* SrHfRu₂Ge₂ [Pmn2₁], -1% [010] uniaxial strain: AM05 computed Eg 0.00 eV